With DFT (PBEsol), we obtain for the Σ29 (520)[001] symmetric tilt grain boundary in diamond-cubic C (remark: from thin grains and few k-points, so it can be tenths of an eV off) an E_HOMO − E_VBM,bulk of -0.29 eV and an E_LUL − E_CBM,bulk of -0.61 eV.
With DFT (PBEsol), we obtain for the Σ25 (710)[001] symmetric tilt grain boundary in diamond-cubic Si (remark: from thin grains and few k-points, so it can be tenths of an eV off; the cell has a built-in field) an E_HOMO − E_VBM,bulk of -0.23 eV and an E_LUL − E_CBM,bulk of 0.07 eV.
Calculations on the Σ13 (431)[-111] symmetric tilt grain boundary in rock-salt MgO with DFT (r2SCAN) (remark: from thin grains and few k-points, so it can be tenths of an eV off) yield an E_HOMO − E_VBM,bulk of 0.56 eV and an E_LUL − E_CBM,bulk of -1.25 eV.